First-principles data

1. Br5InSn2 (I4/mcm): HSE06 computed energy band gap 2.80 eV
2. Al3Sc4Tc3Zr2 (P-3m1): r²SCAN computed energy band gap 0.00 eV
3. BSe3W (P3m1): r2SCAN+rVV10 computed energy band gap 1.40 eV
4. AuIn6Sr (P4/mmm): r²SCAN computed energy band gap 0.00 eV
5. CaO8Ta2Th (C2): HSE06 computed energy band gap 5.81 eV
6. Cs2HfN3OTa (Pbca): HSE06 computed energy band gap 3.44 eV
7. zinc-blende beryllium sulfide: HSE06 computed energy band gap 4.09 eV; vs experimental value: band gap = 5.5 eV
8. LiGeN (R3m): HSE06+D3 computed energy band gap 2.05 eV